DFT results

CN2S2Cl [P21/c, #14] by r2SCAN+D4 -> enthalpy of formation 0.17 eV/atom
LiMnVCl6 [P312, #149] by PBEsol+U, of the electrons alone, at long wavelengths (remark: relaxed again to a c axis 8% longer than its try's) -> index of refraction 1.827, birefringence 0.264